We ran HSE06 hybrid DFT on BaMnMo2O8 (R-3) and found that its calculated band gap is 3.88 eV. When AuGeSe3 (C2/m) is calculated with HSE06 hybrid DFT, the calculated band gap with spin-orbit coupling is 0.00 eV. When C6H6NNaO3S (P21/c) is calculated with r2SCAN+rVV10, the quadrupole coupling size (N) is 3.98 MHz, the highest NQR line (N) is 3.32 MHz, the field gradient Vzz (S) is -1.44 ×10²¹ V/m², the field gradient's asymmetry (S) is 0.53, the quadrupole coupling size (S) is 2.42 MHz and the highest NQR line (S) is 1.26 MHz. We ran r2SCAN meta-GGA on K2Na3P3O10 (C2/c) and found that its electron mass (at 7° from the normal to the ab plane) is 0.56 m_e and its electron mass (across that direction) is 0.58 m_e. When Ag2Cu2Cl5 (P21/m) is calculated with r2SCAN+rVV10 shifted to the HSE06 gap, the refractive index at 589 nm (at 13° from c) is 1.88, the refractive index at 589 nm (at 17° from a) is 2.34 and the refractive index at 589 nm (at 14° from b) is 3.11. We ran r2SCAN+U on Ag3PuI2F6 (C2/m) and found that its formation energy is -1.99 eV/atom. When Ti6RhGa5 (Immm) is calculated with r2SCAN meta-GGA, the bulk modulus is 132 GPa. When Ba3Ru2TaO9 (P63/mmc) is calculated with r2SCAN meta-GGA, the electrons per atom (filled shells, Ba 5p) is 5.9, the band centre from the Fermi level (filled shells, Ba 5p) is -12.33 eV, the electrons per atom (filled shells, Ru 4d) is 6.1, the band centre from the Fermi level (filled shells, Ru 4d) is -3.35 eV, the electrons per atom (filled shells, Ta 5d) is 2.4 and the band centre from the Fermi level (filled shells, Ta 5d) is -5.37 eV.